Q: What does r²SCAN give for a scandium-for-tantalum substitution (Sc_Ta) in Ta₂N in #162 (1 in 18)?
A: The lattice constant a is 5.299 Å, the lattice constant c is 4.934 Å, the mean distance from the doped site to its 3 nearest neighbours is 2.191 Å and the change in volume per atom is 0.422 %.

Q: What does r²SCAN give for BaCu₂Si in #59?
A: The lattice constant a is 4.190 Å, the lattice constant b is 6.627 Å, the lattice constant c is 6.083 Å, the density is 5.751 g/cm³, the mean distance to the nearest neighbour is 2.613 Å and the shortest distance between two atoms is 2.426 Å.

Task: estimate the r²SCAN result for CsSn₂Br₅ in #69.
Answer: lattice constant a 12.13 Å, lattice constant b 12.13 Å and lattice constant c 15.65 Å

Q: What does GGA-PBEsol give for Ag₇Te₃Se in #8?
A: The lattice constant a is 9.357 Å, the lattice constant b is 9.084 Å and the lattice constant c is 7.582 Å.

Q: What does r²SCAN give for a barium-for-rubidium substitution (Ba_Rb) (next to 2 Br and 4 Cl) in ordered RbCl₀.₇₅Br₀.₂₅ in #139 (1 in 16)?
A: The lattice constant a is 6.729 Å, the lattice constant c is 13.43 Å, the mean distance from the doped site to its 6 nearest neighbours is 3.180 Å and the change in volume per atom is 1.171 %.

Task: estimate the r²SCAN result for TiMo₅Pt₂ in #115.
Answer: lattice constant a 4.988 Å and lattice constant c 4.995 Å

Task: estimate the r²SCAN result for La₆BiSb₃Te₂ in #2.
Answer: lattice constant a 4.636 Å, lattice constant b 9.275 Å and lattice constant c 10.37 Å

Q: What does r²SCAN give for a bromine-for-oxygen substitution (Br_O) (site 3 of 4) in Ba₂LaCu₃O₇ in #99 (1 in 28)?
A: The lattice constant a is 4.001 Å, the lattice constant c is 11.60 Å, the mean distance from the doped site to its 2 nearest neighbours is 2.240 Å and the change in volume per atom is 3.903 %.

Task: estimate the r²SCAN result for Pd substituting for Pt (next to 8 Ni and 4 Pt) in Pt3Ni5 in Cmmm (1 in 12).
Answer: lattice constant a 7.210 Å, lattice constant b 7.460 Å, lattice constant c 3.728 Å, mean distance from the doped site to its 12 nearest neighbours 2.632 Å and change in volume per atom -0.111 %

Q: What does r²SCAN give for a lead-for-titanium substitution (Pb_Ti) in L12 TiAl₃ in #221 (12.5% Pb)?
A: The lattice constant a is 4.004 Å, the mean distance from the doped site to its 12 nearest neighbours is 2.915 Å and the change in volume per atom is 3.734 %.

Task: estimate the r²SCAN result for Mo₃IrPtAl₃ in #143.
Answer: lattice constant a 6.963 Å, lattice constant c 8.628 Å, density 10.40 g/cm³, mean distance to the nearest neighbour 2.513 Å and mean distance from Mo to its 12 nearest neighbours 2.825 Å

Task: estimate the r²SCAN result for a germanium-for-indium substitution (Ge_In) (site 2 of 3) in In₃PAs₂ in #4 (1 in 12).
Answer: lattice constant a 4.282 Å, lattice constant b 6.954 Å, lattice constant c 11.22 Å, mean distance from the doped site to its 4 nearest neighbours 2.500 Å and change in volume per atom -0.804 %